First-principles data

compound & space group & system & functional & remark & result \\
\hline
cubic scandium oxide & - & pair made of a H interstitial defect and a H interstitial defect & r²SCAN & - & binding energy (positive if bound) for H(i)⁺ + H(i)⁺ → (H(i)-H(i))²⁺ -0.20 eV; binding energy (positive if bound) for H(i)⁻ + H(i)⁺ → (H(i)-H(i))⁰ 0.55 eV; binding energy (positive if bound) for H(i)⁻ + H(i)⁻ → (H(i)-H(i))²⁻ -0.11 eV \\
HfZrO4 & Pc & Si on Hf's site next to Si on Hf's site, an ordered alloy & HSE & some electrons of Si_Hf–Si_Hf(-2) may be the host's own; some electrons of Si_Hf(-2) may be the host's own & binding energy (positive if bound) for n-type limit, EF = Ec -0.15 eV \\
zincite (zinc oxide) & - & pair made of a H interstitial defect and a Na substitutional on Zn & HSE & a level of Na_Zn may be missing & binding energy (positive if bound) for p-type limit, EF = Ev 0.98 eV; binding energy (positive if bound) for EF = Ev + Eg/2 0.98 eV; binding energy (positive if bound) for n-type limit, EF = Ec 0.98 eV; binding energy (positive if bound) for neutral pair from neutral constituents 3.51 eV \\
4H-SiC & P63mc & interstitial C next to interstitial F & r²SCAN & the host may rearrange around C_i–F_i(0) & binding energy (positive if bound) for C(i)⁺ + F(i)⁻ → (C(i)-F(i))⁰ 1.33 eV \\
silicon-I & - & pair made of a substitutional Te impurity and a substitutional Ge impurity & HSE & - & binding energy (positive if bound) for Ge(Si)⁰ + Te(Si)²⁺ → (Ge(Si)-Te(Si))²⁺ 0.07 eV; binding energy (positive if bound) for Ge(Si)⁰ + Te(Si)⁺ → (Ge(Si)-Te(Si))⁺ 0.05 eV; binding energy (positive if bound) for Ge(Si)⁰ + Te(Si)⁰ → (Ge(Si)-Te(Si))⁰ 0.04 eV \\
monoclinic gallium oxide & - & pair made of a Mg substitutional on Ga and a Fe substitutional on Ga & PBE0 & - & binding energy (positive if bound) for Fe(Ga)⁺ + Mg(Ga)⁰ → (Fe(Ga)-Mg(Ga))⁺ 0.43 eV; binding energy (positive if bound) for Fe(Ga)⁰ + Mg(Ga)⁰ → (Fe(Ga)-Mg(Ga))⁰ 0.43 eV; binding energy (positive if bound) for Fe(Ga)⁰ + Mg(Ga)⁻ → (Fe(Ga)-Mg(Ga))⁻ 0.04 eV \\
w-aluminum nitride & - & pair made of a Zn substitutional on Al and a Si substitutional on Al & PBE0 & - & binding energy (positive if bound) for Si(Al)⁺ + Zn(Al)⁰ → (Si(Al)-Zn(Al))⁺ 0.17 eV; binding energy (positive if bound) for Si(Al)⁺ + Zn(Al)⁻ → (Si(Al)-Zn(Al))⁰ 0.65 eV \\
2H-MoS2 & P63/mmc & Re on Mo's site next to interstitial H & HSE & the donor level of Re_Mo is probably too deep & binding energy (positive if bound) for Re(Mo)⁺ + H(i)⁺ → (Re(Mo)-H(i))²⁺ -0.51 eV; binding energy (positive if bound) for Re(Mo)⁰ + H(i)⁰ → (Re(Mo)-H(i))⁰ 0.77 eV \\
hafnon (hafnium silicate) & - & pair made of a H interstitial defect and the Si vacancy & PBE0 & the host may rearrange around v_Si–H_i(0); v_Si can rearrange into a lower defect & binding energy (positive if bound) for V(Si)⁻ + H(i)⁺ → (V(Si)-H(i))⁰ 2.77 eV \\
corundum (alumina) & - & pair made of a native O interstitial and a La substitutional on Al & HSE & - & binding energy (positive if bound) for La(Al)⁺ + O(i)⁺ → (La(Al)-O(i))²⁺ 0.57 eV; binding energy (positive if bound) for La(Al)⁰ + O(i)⁺ → (La(Al)-O(i))⁺ 0.95 eV; binding energy (positive if bound) for La(Al)⁰ + O(i)⁰ → (La(Al)-O(i))⁰ 0.73 eV; binding energy (positive if bound) for La(Al)⁰ + O(i)²⁻ → (La(Al)-O(i))²⁻ 0.69 eV \\
bixbyite In2O3 & Ia-3 & Ga on In's site next to W on In's site & r²SCAN & - & binding energy (positive if bound) for Ga(In)⁰ + W(In)³⁺ → (Ga(In)-W(In))³⁺ 0.20 eV \\
InGaZnO4 & P2/m & Mg on Zn's site next to a vacancy of Ga, an ordered alloy & HSE & the host may rearrange around Mg_Zn–v_Ga(0); the host may rearrange around v_Ga(0); v_Ga can rearrange into a lower defect & binding energy (positive if bound) for p-type limit, EF = Ev 0.07 eV; binding energy (positive if bound) for EF = Ev + Eg/2 0.07 eV; binding energy (positive if bound) for neutral pair from neutral constituents 0.07 eV \\
ZrSiO4 & I41/amd & La on Zr's site next to P on Si's site & HSE & some electrons of P_Si(-3) may be the host's own & binding energy (positive if bound) for Fermi level at the host's own trapped electron's level -0.18 eV \\
monoclinic hafnium oxide & P21/c & pair made of the O vacancy and a Si substitutional on Hf & r²SCAN & - & binding energy (positive if bound) for Si(Hf)⁰ + V(O)²⁺ → (Si(Hf)-V(O))²⁺ 1.17 eV; binding energy (positive if bound) for Si(Hf)⁰ + V(O)⁰ → (Si(Hf)-V(O))⁰ 0.83 eV; binding energy (positive if bound) for Si(Hf)⁻ + V(O)⁰ → (Si(Hf)-V(O))⁻ 1.02 eV \\
α-quartz silica & - & pair made of a B substitutional on Si and a B substitutional on Si & HSE & - & binding energy (positive if bound) for EF = Ev + Eg/2 -1.33 eV; binding energy (positive if bound) for n-type limit, EF = Ec -1.37 eV \\
monoclinic ZrO2 & P21/c & Al on Zr's site next to La on Zr's site & PBE0 & - & binding energy (positive if bound) for Al(Zr)⁻ + La(Zr)⁻ → (Al(Zr)-La(Zr))²⁻ 0.40 eV \\
cubic indium phosphide & F-43m & pair made of the In vacancy and a Zn substitutional on In & HSE & Zn_In–v_In can rearrange into a lower defect; v_In can rearrange into a lower defect & binding energy (positive if bound) for Zn(In)⁻ + V(In)²⁻ → (Zn(In)-V(In))³⁻ -0.36 eV \\
zinc-blende Si0.5Ge0.5 & - & pair made of the Si vacancy and a P substitutional on Si, ordered mixed crystal & HSE & P_Si–v_Si(-3) can rearrange into a lower defect; P_Si–v_Si can rearrange into a lower defect; P_Si(+1) can rearrange into a lower defect & binding energy (positive if bound) for P(Si)⁺ + V(Si)³⁻ + e⁻ → (P(Si)-V(Si))³⁻ 1.08 eV \\
rutile tin dioxide & - & pair made of a Zn substitutional on Sn and a Ga substitutional on Sn & PBE0 & the host may rearrange around Ga_Sn–Zn_Sn(0) & binding energy (positive if bound) for Ga(Sn)⁰ + Zn(Sn)⁰ → (Ga(Sn)-Zn(Sn))⁰ 1.38 eV \\
cubic yttrium oxide & Ia-3 & pair made of the Y vacancy and a Zr substitutional on Y & HSE & - & binding energy (positive if bound) for Zr(Y)⁺ + V(Y)³⁻ → (Zr(Y)-V(Y))²⁻ 1.07 eV \\
wurtzite BeO & P63mc & B on Be's site next to a vacancy of O & HSE & B_Be–v_O(-5) can rearrange into a lower defect; B_Be–v_O(-5) is lower with its parts further apart; some electrons of B_Be–v_O(-5) may be the host's own; B_Be–v_O(-5) may not be converged; B_Be–v_O can rearrange into a lower defect & binding energy (positive if bound) for B(Be)³⁻ + V(O)²⁻ → (B(Be)-V(O))⁵⁻ 0.57 eV \\
β-Si3N4 & P63/m & P on Si's site next to interstitial H & HSE & - & binding energy (positive if bound) for p-type limit, EF = Ev -0.63 eV; binding energy (positive if bound) for EF = Ev + Eg/2 0.55 eV; binding energy (positive if bound) for neutral pair from neutral constituents 3.46 eV \\
diamond (carbon) & - & pair made of a substitutional Si impurity and a substitutional P impurity & r²SCAN & - & binding energy (positive if bound) for P(C)⁺ + Si(C)⁰ → (P(C)-Si(C))⁺ -1.87 eV \\
ZB gallium arsenide & - & pair made of an O substitutional on As and a Mg substitutional on Ga & HSE & the host may rearrange around O_As(-1) & binding energy (positive if bound) for Mg(Ga)⁻ + O(As)⁻ → (Mg(Ga)-O(As))²⁻ 0.81 eV \\